Calculated properties

Within PET-OMat-S (machine-learned potential), Au2Pt4MnMgN2 [I4/mmm] (remark: not the ground state) is found to have a polycrystalline shear modulus in the Voigt-Reuss-Hill approximation of 33.32 GPa, an aggregate Young's modulus Y (VRH) of 93.78 GPa, an elastic tensor component C11 of 219.1 GPa, an elastic tensor component C12 of 197.2 GPa, an elastic tensor component C13 of 124.1 GPa and an elastic tensor component C33 of 209.4 GPa.
SnIn2Te5 [P1] was studied in PET-MAD-S 1.6 (machine-learned potential), where its polycrystalline shear modulus in the Voigt-Reuss-Hill approximation equals 8.85 GPa, its aggregate Young's modulus Y (VRH) equals 22.22 GPa, its Poisson's ratio (Hill) equals 0.255, its longitudinal acoustic velocity (polycrystalline average) equals 2.297 km/s, its shear sound speed (polycrystalline) equals 1.317 km/s and its Debye temperature from elastic wave velocities equals 127.2 K.
SnRbAs [P3m1] was studied in PET-OMat-S+D3(BJ) (machine-learned potential), where its polycrystalline shear modulus in the Voigt-Reuss-Hill approximation equals 15.10 GPa, its aggregate Young's modulus Y (VRH) equals 38.13 GPa, its elastic tensor component C11 equals 52.41 GPa, its elastic tensor component C12 equals 16.50 GPa, its elastic tensor component C13 equals 14.80 GPa and its elastic tensor component C33 equals 44.59 GPa.
BiSnBa2O6 [Fm-3m] was studied in MACE-MPA-0 (machine-learned potential), where its polycrystalline shear modulus in the Voigt-Reuss-Hill approximation equals 66.50 GPa, its aggregate Young's modulus Y (VRH) equals 166.9 GPa, its elastic tensor component C11 equals 223.0 GPa, its elastic tensor component C12 equals 58.51 GPa, its elastic tensor component C44 equals 57.68 GPa and its Poisson's ratio (Hill) equals 0.255.